DFT results

Within HSE06 + transition-state theory with r²SCAN prefactors, V_O in amorphous In-Ga-Zn-O (In:Ga:Zn = 3:1:1 at. ratio) (sample average) (remark: a learned potential made the glass; not checked against measurements) is found to have a base-10 logarithm of the defect diffusivity in cm²/s at 100 °C, Fermi energy at the conduction band edge, with trapping at charge 0 of -19.7.
hydrogen interstitial (H_i) in amorphous In2O3 (180-atom supercell, sample 3) was studied in r²SCAN + transition-state theory (remark: a learned potential made the glass; the activation energy is too high, to judge by measurements), where its base-10 logarithm of the defect diffusivity in cm²/s at 100 °C in the +1 charge state equals -18.0 and its base-10 logarithm of the defect diffusivity in cm²/s at 200 °C in the +1 charge state equals -14.7.
Within HSE06 + transition-state theory with r²SCAN prefactors, H_i in a-In-Zn-O (In:Zn = 2:1) (sample average) (remark: a learned potential made the glass; the activation energy is too high, to judge by measurements) is found to have a base-10 logarithm of the defect diffusivity in cm²/s at 100 °C, Fermi energy at the conduction band edge, with trapping at charge -1 of -18.1, a base-10 logarithm of the defect diffusivity in cm²/s at 200 °C, Fermi energy at the conduction band edge, with trapping at charge -1 of -14.6 and a base-10 logarithm of the defect diffusivity in cm²/s at 300 °C, Fermi energy at the conduction band edge, with trapping at charge -1 of -12.3.
Within HISS + transition-state theory with r²SCAN prefactors, O-vacancy defect in an a-In-Zn-O film composition of In:Zn = 1:2 (atomic) (sample average) (remark: a learned potential made the glass; not checked against measurements) is found to have a base-10 logarithm of the defect diffusivity in cm²/s at 100 °C in the +2 charge state of -19.5 and a base-10 logarithm of the defect diffusivity in cm²/s at 200 °C in the +2 charge state of -15.5.
Within HSE06 (relaxed in HSE06) + transition-state theory with r²SCAN prefactors, H_i in a-In-Ge-O (In:Ge = 5:1) (155-atom supercell, sample 3) (remark: a learned potential made the glass; the activation energy is too high, to judge by measurements on In-Ga-Zn oxides) is found to have a base-10 logarithm of the defect diffusivity in cm²/s at 100 °C in the +1 charge state of -17.6, a base-10 logarithm of the defect diffusivity in cm²/s at 200 °C in the +1 charge state of -14.1, a base-10 logarithm of the defect diffusivity in cm²/s at 300 °C in the +1 charge state of -11.7 and a base-10 logarithm of the defect diffusivity in cm²/s at 400 °C in the +1 charge state of -10.2.
H_i in a-In-Ga-O (In:Ga = 1:5) (180-atom supercell, sample 2) was studied in HISS + transition-state theory with r²SCAN prefactors (remark: a learned potential made the glass; the activation energy is too high, to judge by measurements), where its base-10 logarithm of the defect diffusivity in cm²/s at 100 °C in the +1 charge state equals -18.2, its base-10 logarithm of the defect diffusivity in cm²/s at 200 °C in the +1 charge state equals -14.9, its base-10 logarithm of the defect diffusivity in cm²/s at 300 °C in the +1 charge state equals -12.7 and its base-10 logarithm of the defect diffusivity in cm²/s at 400 °C in the +1 charge state equals -11.1.
an extra H atom placed interstitially in amorphous In-Ga-Sn-Zn oxide with In:Ga:Sn:Zn = 2:1:1:2 (145-atom supercell, sample 6) was studied in HSE06 + transition-state theory with r²SCAN prefactors (remark: a learned potential made the glass; the activation energy is too high, to judge by measurements on In-Ga-Zn oxides), where its base-10 logarithm of the defect diffusivity in cm²/s at 100 °C in the +1 charge state equals -22.2, its base-10 logarithm of the defect diffusivity in cm²/s at 200 °C in the +1 charge state equals -17.5, its base-10 logarithm of the defect diffusivity in cm²/s at 300 °C in the +1 charge state equals -14.4 and its base-10 logarithm of the defect diffusivity in cm²/s at 400 °C in the +1 charge state equals -12.3.
H_i in a-In-Si-O (In:Si = 5:1) (155-atom supercell, sample 5) was studied in HSE06 (relaxed in HSE06) + transition-state theory with r²SCAN prefactors (remark: a learned potential made the glass; the activation energy is too high, to judge by measurements on In-Ga-Zn oxides), where its base-10 logarithm of the defect diffusivity in cm²/s at 100 °C in the +1 charge state equals -17.1, its base-10 logarithm of the defect diffusivity in cm²/s at 200 °C in the +1 charge state equals -13.7, its base-10 logarithm of the defect diffusivity in cm²/s at 300 °C in the +1 charge state equals -11.6 and its base-10 logarithm of the defect diffusivity in cm²/s at 400 °C in the +1 charge state equals -10.0.